First-principles data

At the SOGGA level, As2Ca2Mn3O2 (I-4m2, No. 119) shows a DOS near E_F (about ±0.2 eV) of 0.577 states/eV per atom, a spin polarisation of the electronic states near the Fermi level of -28.53 % and a highest spin moment of any atom of 3.439 μB. At the DD-r2SCANH level, Mg3CdZn4Te8 (P3m1) shows a calculated minimum direct energy gap of 2.367 eV. According to DFT (r2SCAN), NbRu2 (Fd-3m, No. 227) (remark: without LO-TO splitting) has a highest phonon wavenumber at q = 0 (without LO–TO splitting) of 290 cm-1. At the hybrid DFT (HSE06) level, AlMo2Rh (I4/mmm, No. 139) shows a minimum optical phonon frequency ω_min at the Γ point (imaginary modes negative) of 152.0 cm-1. At the WC level, AlAu (P-6m2, No. 187) (SL with (m, n) = (3, 3)) shows a DOS near E_F (about ±0.4 eV) of 0.340 states/eV per atom. According to hybrid DFT (HSE06), AlCo6P4 (P-6m2, No. 187) has a DOS near E_F (about ±0.4 eV) of 0.379 states/eV per atom. According to DFT (r2SCAN), HfNi4Pt (F-43m) has a calculated band gap of 0.00 eV. According to r2SCAN+D3(BJ)-ATM, Cd3HgSe2STe (Cm) has an electron effective mass m* of 0.07 m0.